{"formula": "the third transition state in the aqueous cleavage of the Si-O bond of SiF-O at a corner of the prism Si6O9, on the edge between its two triangles, whose other corners bear H (a cluster model of SiO2) by HF", "case": "3 further explicit waters, etchant at 1 mol/L, associative path; at this point: H transfer", "xc": "ωB97M-V/SMD//B3LYP-D4", "Si-O Wiberg bond order (bond to the leaving group)": 0.41, "q_IAO(central Si) [e]": 1.91, "leaving O atom charge (IAO) [e]": -0.91}
{"formula": "one K atom on free-standing monolayer 1H-MoSe2 with a vacancy of one Mo and three of its Se neighbours (cut from the upper face)", "xc": "rev-vdW-DF2 on r2SCAN+rVV10 geometries", "remark": "not checked against measurements", "penetration barrier from above, relative to the landing site [eV]": 2.55, "through-layer migration barrier for an atom landing on the lower face, relative to its landing site [eV]": 2.46}